| Formula | Symmetry | Case | Method | Remark | Result |
|---|---|---|---|---|---|
| zircon-type O4SiZr | - | lead-on-zirconium substitution | r²SCAN | this charge state isn't settled | shortest Pb–O bond length, q = +1 2.12 Å; off-center displacement of Pb (charge state +1) 0.08 Å |
| wurtzite BeO | P6_3mc | lead-on-beryllium substitution | r²SCAN | - | shortest Pb–O bond length, q = +2 1.99 Å; off-center displacement of Pb (charge state +2) 0.05 Å; shortest Pb–O bond length, q = +1 2.08 Å; off-center displacement of Pb (charge state +1) 0.02 Å; shortest Pb–O bond length, q = 0 2.17 Å; off-center displacement of Pb (charge state 0) 0.09 Å |